Computed values

According to DFT (r2SCAN), Ba₃Ti₃O₆(BO₃)₂ (space group P6̄2m, #189) has a calculated band gap of 2.64 eV.